DFT results

K3Cu3As2 (space group R-3m) / PET-OMAD-S (machine-learned potential) / shear modulus (Hill average) 13.59 GPa / Young's modulus (Hill average) 34.84 GPa / elastic constant C11 44.65 GPa / elastic constant C12 12.43 GPa / elastic constant C13 18.55 GPa / elastic constant C33 53.81 GPa
Ag2PbSnCl6 (space group R3) / DFT (PBEsol) / shear modulus (Hill average) 3.88 GPa / Young's modulus (Hill average) 11.16 GPa / elastic constant C11 39.25 GPa / elastic constant C12 33.93 GPa / elastic constant C13 25.43 GPa
In<sub>3</sub>Al<sub>2</sub>N<sub>2</sub>P<sub>3</sub> (space group R3m, No. 160) / DFT (PBEsol) / shear modulus (Hill average) 39.64 GPa / Young's modulus (Hill average) 104.0 GPa / elastic constant C11 150.4 GPa / elastic constant C12 63.36 GPa / elastic constant C13 56.41 GPa / elastic constant C33 180.2 GPa
Ba2SrY4O9 (space group R3) / DFT (PBEsol) / shear modulus (Hill average) 47.75 GPa / Young's modulus (Hill average) 125.6 GPa / elastic constant C11 192.0 GPa / elastic constant C12 93.87 GPa / elastic constant C13 60.40 GPa / elastic constant C33 207.7 GPa
Cs2Ga2SeTe3 (space group C2) / SevenNet-l3i5 (machine-learned potential) / shear modulus (Hill average) 7.36 GPa / Young's modulus (Hill average) 19.14 GPa / Poisson's ratio (Hill average) 0.301 / longitudinal speed of sound in a polycrystal 2.392 km/s / transverse speed of sound in a polycrystal 1.277 km/s / elastic Debye temperature 124.3 K
ZnSiO<sub>3</sub> (zinc metasilicate) (space group P-1, No. 2) / BEEF-vdW / shear modulus (Hill average) 29.70 GPa / Young's modulus (Hill average) 78.14 GPa / Poisson's ratio (Hill average) 0.315 / longitudinal speed of sound in a polycrystal 5.520 km/s / transverse speed of sound in a polycrystal 2.867 km/s
Cu<sub>6</sub>SnMoSe<sub>4</sub>S<sub>4</sub> (space group Imm2, No. 44) / PET-MAD-S 1.6 (machine-learned potential) / shear modulus (Hill average) 22.70 GPa / Young's modulus (Hill average) 59.64 GPa / Poisson's ratio (Hill average) 0.314 / longitudinal speed of sound in a polycrystal 4.036 km/s / transverse speed of sound in a polycrystal 2.103 km/s / elastic Debye temperature 253.8 K
Pd<sub>4</sub>CuSi<sub>3</sub> (space group P4/mmm, No. 123) / PET-MAD-S 1.6 (machine-learned potential) / shear modulus (Hill average) 23.10 GPa / Young's modulus (Hill average) 66.08 GPa / elastic constant C11 171.9 GPa / elastic constant C12 148.0 GPa / elastic constant C13 150.4 GPa / elastic constant C33 180.9 GPa
La<sub>2</sub>CoAg<sub>3</sub>Si<sub>4</sub> (space group C222, No. 21) / SevenNet-0 (machine-learned potential) (remark: not the ground state) / shear modulus (Hill average) 33.32 GPa / Young's modulus (Hill average) 89.70 GPa / highest zone-centre vibration of the computed cell 376.2 cm⁻¹ / energy of mixing from LaAg2Si2 and LaCo2Si2 in the I4/mmm structure 48.35 meV/atom / Poisson's ratio (Hill average) 0.346 / longitudinal speed of sound in a polycrystal 4.591 km/s
Ga<sub>4</sub>AlBAs<sub>6</sub> (space group P3m1, No. 156) / GFN1-xTB (tight binding) / shear modulus (Hill average) 30.79 GPa / Young's modulus (Hill average) 80.23 GPa / elastic constant C11 110.0 GPa / elastic constant C12 51.10 GPa / elastic constant C13 38.78 GPa / elastic constant C33 133.4 GPa
ScSi<sub>2</sub>TaO<sub>8</sub> (space group I-4, No. 82) / PET-OMAD-S (machine-learned potential) / shear modulus (Hill average) 106.4 GPa / Young's modulus (Hill average) 277.5 GPa / elastic constant C11 456.4 GPa / elastic constant C12 188.4 GPa / elastic constant C13 139.5 GPa / elastic constant C33 325.2 GPa
Mg<sub>2</sub>ScTaO<sub>6</sub> (space group R3, No. 146) / MACE-MPA-0 (machine-learned potential) / shear modulus (Hill average) 86.81 GPa / Young's modulus (Hill average) 220.0 GPa / elastic constant C11 283.6 GPa / elastic constant C12 109.3 GPa / elastic constant C13 94.40 GPa / elastic constant C33 256.1 GPa
NbCuIn<sub>2</sub> (space group P4/mmm, No. 123) / MACE-MPA-0 (machine-learned potential) / shear modulus (Hill average) 61.37 GPa / Young's modulus (Hill average) 157.7 GPa / elastic constant C11 169.4 GPa / elastic constant C12 76.41 GPa / elastic constant C13 106.0 GPa / elastic constant C33 199.2 GPa
Ti<sub>3</sub>RuZnCd (space group I4/mmm, No. 139) / MACE-MPA-0 (machine-learned potential) / shear modulus (Hill average) 35.89 GPa / Young's modulus (Hill average) 98.02 GPa / highest zone-centre vibration of the computed cell 230.3 cm⁻¹ / energy of mixing from Ti3RuZn2 and Ti3RuCd2 in the P4/mmm structure 44.12 meV/atom / Poisson's ratio (Hill average) 0.365 / longitudinal speed of sound in a polycrystal 4.862 km/s
At<sub>2</sub>Cl (space group C2, No. 5) / rVV10 / shear modulus (Hill average) 4.85 GPa / Young's modulus (Hill average) 13.12 GPa / Poisson's ratio (Hill average) 0.353
MgIn<sub>2</sub>P<sub>2</sub> (space group P6<sub>3</sub>/mmc, No. 194) / PET-OMat-S (machine-learned potential) / shear modulus (Hill average) 26.20 GPa / Young's modulus (Hill average) 67.71 GPa / elastic constant C11 97.33 GPa / elastic constant C12 34.26 GPa / elastic constant C13 30.59 GPa / elastic constant C33 103.8 GPa